First-principles data

At the HSE06 level, the point defect Co_i in monoclinic HfO2 (space group P2_1/c) (overall spin moment 0 μB when the defect charge is -1, 1 μB when it is -2) (remark: a lower electronic state was found; one charge is never the lowest (negative U); the host also self-traps holes; such energies were too low in their lab check) shows an Eem for hole capture at q = -2 (vertical, if radiative) of 2.38 eV.